Calculated properties

## Hf(NEtMe)4 adsorbed on α-quartz SiO2(0001) with 9.7 geminal silanols per nm², coverage 0.70 per nm², reacted: HfC12H33N4 (with H from the surface, on O), 1 C-H bond opened and 1 N-H bond formed
r²SCAN+rVV10 results
remark: this method missed its lab check; other products may be lower
ΔE$_{ads}$, reactive, from the gas phase (exothermic < 0): -2.04 eV

## SiF$_{2}$ on the 2×1 reconstructed Si(100) surface terminated by one H per dimer atom, coverage 0.85 per nm², reacted: its Si on 2 Si, inserted into a surface bond, and in the surface 1 Si-Si bond opened
HSE06-D3//r²SCAN+rVV10 results
remark: not checked against measurements; other products may be lower
ΔE$_{ads}$, reactive, from the gas phase (exothermic < 0): -1.97 eV